thermal CoSi ALD on Co/Si-terminated CoSi(100) using Co(iPr-dad)2/SiH$_{4}$ cycles, doses: 10 Pa for 2 s then 100 Pa for 10 s, with 5 s purges, iPr-dad: 1,4-diisopropyl-1,4-diazabutadiene by a mean-field microkinetic model on optB88-vdW//rev-vdW-DF2 (worse than guessing on published processes) (remark: this model missed its lab check; growth from the precursor alone may be false; the model has no sink for the precursor's carbon, so any that stays limits growth; no growth of CoSi, with solid SiC favoured; that may be false, as this functional puts deposition too far uphill) => net Co atom uptake per ALD cycle at 200 °C 0.00 atoms/nm², net Si atom uptake per ALD cycle at 200 °C 0.00 atoms/nm², net Co atom uptake per ALD cycle at 300 °C 0.0069 atoms/nm², net Si atom uptake per ALD cycle at 300 °C 0.014 atoms/nm², net Co atom uptake per ALD cycle at 400 °C 0.049 atoms/nm², net Si atom uptake per ALD cycle at 400 °C 0.098 atoms/nm²